Simulation summary

amorphous SiO2 with 4.1 OH per nm², surface O atom (bonded to 2 Si, and to Hf of the adsorbate; 0.7 Å below the adsorbate-free surface's top heavy atom) beside intact adsorbed Hf(NEtMe)4, coverage 0.69 per nm² by r2SCAN+rVV10 (remark: one small patch, and a learned potential made the glass; the surface is metastable, as it has a lower form; at best metastable, as a reacted form is lower) => shortest O–Si bond length 1.62 angstrom, longest O-Si bond distance 1.84 angstrom, length of the O-Hf bond to the adsorbed species 2.25 angstrom